Computed values

Q: What does r²SCAN+D3(BJ)-ATM give for V(Sb)^0 in tetragonal RbMgSb (P4/nmm, tetragonal) (48-site supercell)?
A: The net spin magnetic moment per cell is 0.983 Bohr magnetons and the largest local magnetic moment (spin contribution) is 0.056 Bohr magnetons.